According to r2SCAN+rVV10 shifted to the HSE06 gap, K2CaEuSb2 (P-4m2) has a refractive index perpendicular to the c axis at 589 nm of 2.63 and a RI at 589 nm (along c) of 2.48.